AlGaIn2P4 [Pmm2] | PET-MAD-S 1.6 (machine-learned potential) | volume per atom 22.9 Å³ per atom
Cd4Hg2S3TeSe2 [Cm] | Stillinger-Weber (force field) | incompressibility 56 GPa